First-principles data

DFT-HSE06 run on wurtzite GaN (P63mc), F on N's site next to Mg on Ga's site, charge 0, spin 1/2, about C1 symmetry, nucleus: Ga with 3 N at 1.95 to 1.96 Å, with the most spin (remark: this charge is never the stable one; the isotropic part lacks core polarization) finished: Fermi contact term for ⁶⁹Ga = 2061 MHz, ⁶⁹Ga anisotropic hyperfine parameter b (A∥ = a + 2b) = 91.9 MHz
PBEsol on HSE06 geometries run on beta-Ga2O3 (C2/m, #12), bismuth atom occupying a gallium lattice site (Bi_Ga), charge +1, spin 1/2, on the Ga site with 6 O at a mean 2.00 Å, about Cs symmetry, nucleus: Ga with 4 O at 1.81 to 1.85 Å, 3.44 Å from the atom with the most spin, mean of 2 alike (remark: the isotropic part lacks core polarization) finished: Fermi contact term for ⁶⁹Ga = 31.7 MHz, ⁶⁹Ga anisotropic hyperfine parameter b (A∥ = a + 2b) = 2.00 MHz
r²SCAN on HSE06 geometries run on zinc-blende GaAs (F-43m), Ga on As's site next to N on As's site, charge -1, spin 1/2, about C1 symmetry, nucleus: Ga with 1 Ga at 2.45 Å and 3 As at 2.47 to 2.50 Å, 2.45 Å from the atom with the most spin (remark: the isotropic part lacks core polarization; in a test radical the isotropic part was over 25% off the all-electron value) finished: Fermi contact term for ⁶⁹Ga = 216 MHz, ⁶⁹Ga anisotropic hyperfine parameter b (A∥ = a + 2b) = 19.2 MHz
PBEsol on HSE06 geometries run on GaP, gallium vacancy complexed with a nitrogen atom occupying a phosphorus lattice site (V_Ga–N_P), charge -1, spin 1, about C3v symmetry, nucleus: Ga with 4 P at 2.36 to 2.37 Å, 4.6 Å from the atom with the most spin, mean of 6 alike (remark: the isotropic part lacks core polarization) finished: Fermi contact term for ⁶⁹Ga = -4.11 MHz, ⁶⁹Ga anisotropic hyperfine parameter b (A∥ = a + 2b) = -0.13 MHz